Simulation summary

[r²SCAN-D4/SMD//B3LYP-D4 with no outer waters] the aqueous conversion of [Hf(SO4)2(H2O)4] (dodecahedral, singlet, ligand bound by 4 sulfuryl O) to [Hf(SO4)2(H2O)6] (square antiprismatic, singlet, ligand bound by 2 sulfuryl O), balanced by liquid water; ligand, in any protonation state: sulfate (remark: not checked against measurements): standard Gibbs energy change (ΔG°, 25 °C) = 17.3 kJ mol⁻¹
[LC-ωPBE-D3(BJ)/SMD//B3LYP-D4 with no outer waters] aqueous conversion of [Zn(SO4)(OH)(H2O)4]⁻ (octahedral, singlet, ligand bound by 1 sulfuryl O) to [Zn(SO4)(OH)(H2O)2]⁻ (tetrahedral, singlet, ligand bound by 1 sulfuryl O), balanced by liquid water; ligand, in any protonation state: sulfate (remark: not checked against measurements): standard Gibbs energy change (ΔG°, 25 °C) = -27.9 kJ mol⁻¹
[r²SCAN-D4/SMD//B3LYP-D4 with no outer waters] aqueous conversion of [MoO2(C2O4)(H2O)2] (distorted octahedral, singlet, ligand bound by 2 carboxyl O) to [MoO2(C2HO4)(OH)(H2O)] (octahedral, singlet, ligand bound by 2 carboxyl O, protonated at carboxyl O), balanced by liquid water; ligand, in any protonation state: oxalate (remark: not checked against measurements): standard Gibbs energy change (ΔG°, 25 °C) = -9.4 kJ mol⁻¹
[ωB97M-V/SMD//B3LYP-D4 with no outer waters] aqueous conversion of [Co(C2H2N3)(H2O)5]⁺ (octahedral, quartet, ligand bound by 1 ring N) to [Co(C2H2N3)(H2O)4]⁺ (trigonal bipyramidal, quartet, ligand bound by 1 ring N), balanced by liquid water; ligand, in any protonation state: 1,2,3-triazole (remark: not checked against measurements): standard Gibbs energy change (ΔG°, 25 °C) = 13.8 kJ mol⁻¹
[r²SCAN-D4/SMD//B3LYP-D4 with no outer waters] aqueous conversion of [Y(HO2)(H2O)6]²⁺ (distorted dodecahedral, singlet, ligand bound by 1 O and 1 OH, protonated at coordinated O) to [Y(HO2)(H2O)7]²⁺ (dodecahedral, singlet, ligand bound by 1 O, protonated at O), balanced by liquid water; ligand, in any protonation state: peroxide (remark: not checked against measurements): standard Gibbs energy change (ΔG°, 25 °C) = 13.2 kJ mol⁻¹
[ωB97M-V/SMD//B3LYP-D4 with no outer waters] aqueous conversion of [Mn(NH3)2(OH)(H2O)2]⁺ (trigonal bipyramidal, sextet) to [Mn(NH3)2(OH)(H2O)]⁺ (tetrahedral, sextet), balanced with H2O(l) (remark: not checked against measurements): standard Gibbs energy change (ΔG°, 25 °C) = -2.7 kJ mol⁻¹
[ωB97M-V/SMD//B3LYP-D4 with 12 explicit outer waters and a learned potential's vibrations] the aqueous conversion of [In(C2H4NO2)(H2O)4]²⁺ (octahedral, singlet, ligand bound by 1 O on N and 1 carbonyl O, protonated at amide N) to [In(C2H4NO2)(H2O)5]²⁺ (capped trigonal prismatic, singlet, ligand bound by 1 O on N and 1 carbonyl O, protonated at amide N), balanced by liquid water; ligand, in any protonation state: acetohydroxamate (remark: not checked against measurements; unsure by about 10 kJ/mol): standard Gibbs energy change (ΔG°, 25 °C) = 22.0 kJ mol⁻¹
[ωB97M-V/SMD//B3LYP-D4 with no outer waters] aqueous conversion of [Hg(C3H3O4)(OH)(H2O)2] (distorted seesaw, singlet, ligand bound by 1 carboxyl O, protonated at carboxyl O) to [Hg(C3H3O4)(OH)] (linear, singlet, ligand bound by 1 carboxyl O, protonated at carboxyl O), balanced by liquid water; ligand, in any protonation state: malonate (remark: not checked against measurements): standard Gibbs energy change (ΔG°, 25 °C) = -13.7 kJ mol⁻¹